We ran HSE06//r²SCAN+rVV10 on initially bare β-Si3N4(10-10), after adsorbing 1.5 HF per nm² (1.32 nm² cell) (remark: a rebuilt layer, which a real surface needn't reach) and found that its vacuum-level shift ΔE_vac from the unmodified surface, with the slab-interior potential as reference is -0.33 eV.
We ran rev-vdW-DF2//r²SCAN+rVV10 on H-passivated Si(110) slab, one H per top Si atom, with 1.6 H per square nanometre adsorbed on it (1.25 nm² cell) (remark: a rebuilt layer, which a real surface needn't reach; r2SCAN+rVV10 missed its lab check on level shifts) and found that its vacuum-level shift ΔE_vac from the unmodified surface, with the slab-interior potential as reference is 0.06 eV.